Calculated properties

CdAl2SeTe3 (#1); LDA; harmonic mean of the directional hole effective masses 0.312 mₑ
AuSn (P21/m); r²SCAN (remark: doubtful: two programs disagree under PBEsol); mean nearest-neighbor separation 2.785 angstrom; cell length c 5.555 angstrom; minimum pair distance r_min around Au sites 2.785 angstrom
ordered Sr0.5Ca0.5O (#141); SOGGA11; electron band mass 0.58 mₑ
MoNAs (#12); r²SCAN (remark: without LO-TO splitting); maximum zone-center phonon frequency (no LO-TO splitting) 559 cm-1
Sc4Au3In (#166), (10-10) biaxial strain, ε∥ = +2%, ε⊥ = 0; GGA-PBEsol; theoretical energy band gap 0.00 eV
CsMg4As3 (#123); HSE; theoretical energy band gap 1.81 eV
Rb3TlCl4 (I4/mmm); r²SCAN; theoretical smallest valence-to-conduction band gap at the same k-point 4.280 eV
MnPd2PtO6 (Cmmm); HISS (remark: doubtful: the cell and its end members may not have kept one structure); MnPt3O6–MnPd3O6 mixing energy (Cmmm endmembers as reference) 67.61 meV/atom